First-principles data

Compound & System & Method & Remark & Result \\
\hline
Ruddlesden-Popper phase Sr$_{5}$Ti$_{4}$O$_{13}$ & (001) film clamped to the lattice of SrMoO3, space group Cmc21, the ideal Ruddlesden-Popper cell's axes a ≤ b & PBEsol on r2SCAN+rVV10 geometries & not checked against measurements & average BEC of Sr along a 2.49 e; mean strontium dynamical effective charge along the b axis 2.49 e; avg. Sr Born effective charge (BEC, cc component) 2.64 e; average BEC of Ti along a 6.48 e; mean titanium dynamical effective charge along the b axis 6.48 e; avg. Ti Born effective charge (BEC, cc component) 6.42 e \\
(Ta, N) co-substituted perovskite SrHfO$_{3}$ (1 Ta on Hf sites and 1 N on O sites per 8 formula units) & most favorable arrangement found, cell and ions relaxed, space group P1, referred to pseudo-cubic axes a ≤ b ≤ c & PBEsol on r2SCAN+rVV10 geometries & not checked against measurements & average BEC of Sr along a 2.48 e; mean strontium dynamical effective charge along the b axis 2.54 e; avg. Sr Born effective charge (BEC, cc component) 2.52 e; average BEC of Hf along a 5.81 e; mean hafnium dynamical effective charge along the b axis 5.78 e; avg. Hf Born effective charge (BEC, cc component) 5.89 e \\
perovskite SrTiO$_{3}$ with 1 Ti replaced by Zr in a supercell of 4 formula units & (001) layer biaxially strained by -1%, P1 space group, pseudocubic a axis no longer than b & PBEsol on r2SCAN+rVV10 geometries & not checked against measurements; for one orientation of the dopants & average BEC of Sr along a 2.49 e; mean strontium dynamical effective charge along the b axis 2.49 e; avg. Sr Born effective charge (BEC, cc component) 2.64 e; average BEC of Zr along a 6.49 e; mean zirconium dynamical effective charge along the b axis 6.50 e; avg. Zr Born effective charge (BEC, cc component) 6.51 e \\
Ruddlesden-Popper phase Sr$_{3}$Ti$_{2}$O$_{7}$ & (001) epilayer, biaxial strain +0.5%, SG I4/mmm, ideal R-P axes, a ≤ b & PBEsol on r2SCAN+rVV10 geometries & not checked against measurements & average BEC of Sr along a 2.44 e; mean strontium dynamical effective charge along the b axis 2.44 e; avg. Sr Born effective charge (BEC, cc component) 2.69 e; average BEC of Ti along a 7.03 e; mean titanium dynamical effective charge along the b axis 7.03 e; avg. Ti Born effective charge (BEC, cc component) 5.89 e \\
Ruddlesden-Popper Sr$_{2}$TiO$_{4}$ supercell (4 f.u.) containing 1 La on the Sr sublattice and 1 Sc on the Ti sublattice & lowest arrangement found, stress-free, space group P1, the ideal Ruddlesden-Popper cell's axes a ≤ b & PBEsol on r2SCAN+rVV10 geometries & not checked against measurements & average BEC of Sr along a 2.37 e; mean strontium dynamical effective charge along the b axis 2.37 e; avg. Sr Born effective charge (BEC, cc component) 2.70 e; average BEC of La along a 3.86 e; mean lanthanum dynamical effective charge along the b axis 3.99 e; avg. La Born effective charge (BEC, cc component) 4.49 e \\
perovskite modification of SrTiO$_{3}$ & (111) film at +1% biaxial strain, space group Cc, pseudocubic axes a ≤ b ≤ c & PBEsol on r2SCAN+rVV10 geometries & not checked against measurements & average BEC of Sr along a 2.55 e; mean strontium dynamical effective charge along the b axis 2.55 e; avg. Sr Born effective charge (BEC, cc component) 2.55 e; average BEC of Ti along a 6.87 e; mean titanium dynamical effective charge along the b axis 6.98 e; avg. Ti Born effective charge (BEC, cc component) 6.94 e \\
Sr$_{4}$Ti$_{3}$O$_{10}$:Zr (Ruddlesden-Popper structure, 1 Zr in place of Ti per 2 f.u.) & C2/m, zero stress, ideal RP cell axes, a ≤ b & PBEsol on r2SCAN+rVV10 geometries & not checked against measurements & average BEC of Sr along a 2.44 e; mean strontium dynamical effective charge along the b axis 2.44 e; avg. Sr Born effective charge (BEC, cc component) 2.69 e; average BEC of Ti along a 6.95 e; mean titanium dynamical effective charge along the b axis 6.95 e; avg. Ti Born effective charge (BEC, cc component) 6.05 e \\
Ruddlesden-Popper phase Sr$_{2}$HfO$_{4}$ & (001) thin film, -2% biaxial epitaxial strain, Pbca symmetry, a ≤ b along the ideal Ruddlesden-Popper cell axes & PBEsol on r2SCAN+rVV10 geometries & not checked against measurements & average BEC of Sr along a 2.35 e; mean strontium dynamical effective charge along the b axis 2.35 e; avg. Sr Born effective charge (BEC, cc component) 2.72 e; average BEC of Hf along a 5.65 e; mean hafnium dynamical effective charge along the b axis 5.65 e; avg. Hf Born effective charge (BEC, cc component) 4.87 e \\
a (111) superlattice of perovskite SrTiO3 and CaTiO3 & 1 and 3 cation planes in turn, stress-free, space group P21, pseudocubic axes a ≤ b ≤ c & PBEsol on r2SCAN+rVV10 geometries & not checked against measurements & average BEC of Sr along a 2.45 e; mean strontium dynamical effective charge along the b axis 2.50 e; avg. Sr Born effective charge (BEC, cc component) 2.50 e; average BEC of Ca along a 2.44 e; mean calcium dynamical effective charge along the b axis 2.48 e; avg. Ca Born effective charge (BEC, cc component) 2.48 e \\
(La, Al) co-substituted perovskite SrTiO$_{3}$ (1 La on Sr sites and 1 Al on Ti sites per 8 formula units) & stress-free P1 structure, one SQS configuration, axes of the pseudocubic cell with a ≤ b ≤ c & PBEsol on r2SCAN+rVV10 geometries & not checked against measurements & average BEC of Sr along a 2.57 e; mean strontium dynamical effective charge along the b axis 2.57 e; avg. Sr Born effective charge (BEC, cc component) 2.57 e; average BEC of La along a 4.03 e; mean lanthanum dynamical effective charge along the b axis 4.23 e; avg. La Born effective charge (BEC, cc component) 4.30 e \\
superlattice of alternating (111) layers of perovskite SrTiO$_{3}$ and SrHfO$_{3}$ & 2 and 2 cation planes in turn, stress-free, space group Pc, pseudocubic axes a ≤ b ≤ c & PBEsol on r2SCAN+rVV10 geometries & not checked against measurements & average BEC of Sr along a 2.49 e; mean strontium dynamical effective charge along the b axis 2.54 e; avg. Sr Born effective charge (BEC, cc component) 2.54 e; average BEC of Ti along a 6.59 e; mean titanium dynamical effective charge along the b axis 6.58 e; avg. Ti Born effective charge (BEC, cc component) 6.58 e \\
perovskite SrTiO3 with 1 Sc for Ti and 1 Ta for Ti in 4 formula units & lowest arrangement found, stress-free, space group P1, pseudocubic axes a ≤ b ≤ c & PBEsol on r2SCAN+rVV10 geometries & not checked against measurements; its symmetry isn't settled & average BEC of Sr along a 2.51 e; mean strontium dynamical effective charge along the b axis 2.51 e; avg. Sr Born effective charge (BEC, cc component) 2.62 e; average BEC of Ti along a 6.69 e; mean titanium dynamical effective charge along the b axis 6.69 e; avg. Ti Born effective charge (BEC, cc component) 6.30 e \\
a (110) superlattice of perovskite SrTiO3 and BaTiO3 & 1 and 1 cation planes in turn, stress-free, space group Pm, pseudocubic axes a ≤ b & PBEsol on r2SCAN+rVV10 geometries & not checked against measurements & average BEC of Sr along a 2.61 e; mean strontium dynamical effective charge along the b axis 2.61 e; avg. Sr Born effective charge (BEC, cc component) 2.57 e; average BEC of Ba along a 2.77 e; mean barium dynamical effective charge along the b axis 2.77 e; avg. Ba Born effective charge (BEC, cc component) 2.74 e \\
Ruddlesden-Popper Sr4Ti3O10 with 2 Al for Ti and 1 O vacancy in 2 formula units & lowest arrangement found, stress-free, space group Amm2, the ideal Ruddlesden-Popper cell's axes a ≤ b & PBEsol on r2SCAN+rVV10 geometries & not checked against measurements & average BEC of Sr along a 2.41 e; mean strontium dynamical effective charge along the b axis 2.41 e; avg. Sr Born effective charge (BEC, cc component) 2.70 e; average BEC of Ti along a 6.28 e; mean titanium dynamical effective charge along the b axis 6.28 e; avg. Ti Born effective charge (BEC, cc component) 5.92 e \\
(La, Al) co-substituted perovskite SrTiO$_{3}$ (1 La on Sr sites and 1 Al on Ti sites per 4 formula units) & lowest arrangement found, (111) film clamped to the lattice of SrRuO3, space group P1, pseudocubic axes a ≤ b ≤ c & PBEsol on r2SCAN+rVV10 geometries & not checked against measurements; for one orientation of the dopants & average BEC of Sr along a 2.58 e; mean strontium dynamical effective charge along the b axis 2.53 e; avg. Sr Born effective charge (BEC, cc component) 2.64 e; average BEC of La along a 4.12 e; mean lanthanum dynamical effective charge along the b axis 4.40 e; avg. La Born effective charge (BEC, cc component) 4.28 e \\
perovskite SrTiO$_{3}$ with 4 Sr replaced by Ba in a supercell of 8 formula units & one quasi-random cell, (111) film at +2% biaxial strain, space group Cc, pseudocubic axes a ≤ b ≤ c & PBEsol on r2SCAN+rVV10 geometries & not checked against measurements; for one orientation of the dopants & average BEC of Sr along a 2.59 e; mean strontium dynamical effective charge along the b axis 2.59 e; avg. Sr Born effective charge (BEC, cc component) 2.59 e; average BEC of Ba along a 2.77 e; mean barium dynamical effective charge along the b axis 2.76 e; avg. Ba Born effective charge (BEC, cc component) 2.76 e \\